Simulation summary

A vanadium atom occupying a Ti lattice site in rutile titanium dioxide (charge 0, spin 1/2, about C2v symmetry, nucleus: V with 6 O at 1.73 to 2.16 Å, part of the defect and with the most spin) was studied in PBEsol on HSE06 geometries (remark: transition-metal guests' couplings missed their lab check; its structure isn't quite that of the measured centre; the orbital term is left out, and may be large), where its isotropic ⁵¹V hyperfine coupling a equals -75.4 MHz and its axial ⁵¹V hyperfine coupling b (A∥ = a + 2b) equals -87.1 MHz. A P atom occupying a Si lattice site adjacent to a vanadium atom occupying a Si lattice site in 4H-silicon carbide (4H polytype, charge 0, spin 1, on the quasi-cubic site of Si and the quasi-cubic site of Si, about C1 symmetry, nucleus: V with 4 C at 2.01 to 2.06 Å, part of the defect and with the most spin) was studied in hybrid DFT (HSE06) (remark: transition-metal guests' couplings missed their lab check; the orbital term is left out, and may be large), where its isotropic ⁵¹V hyperfine coupling a equals -69.9 MHz and its axial ⁵¹V hyperfine coupling b (A∥ = a + 2b) equals 7.72 MHz.